Computed values

Crystal	System	Theory	Remark	C_Q (e²qQ/h) of ²H [MHz]	EFG tensor asymmetry
amorphous oxide with a metal composition of In:Ga:Zn = 2:3:1	H atom (neighbours Ga at 1.61 Å (which has 3 O), Zn at 2.03 Å (4 O); nearest O at 2.51 and 2.53 Å) at an O vacancy holding one H (charge +1; as H on metal; the missing O was bonded to 2 Ga and 1 Zn; nearest metals Ga at 1.7 Å, Ga at 1.7 Å, Zn at 2.6 Å, Ga at 3.5 Å and Zn at 3.5 Å)	HSE06 on r2SCAN geometries	such values missed their lab check, which had only other elements; a learned potential made the glass; includes a lasting rearrangement of the glass	0.068	0.14